Computed values

zinc-blende IrN | rSCAN | calculated band gap 0.00 eV
AlIn<sub>2</sub>TiO<sub>6</sub> [#146], (0001) biaxial strain, ε<sub>∥</sub> = +2%, ε<sub>⊥</sub> = 0 | LAK | calculated band gap 0.00 eV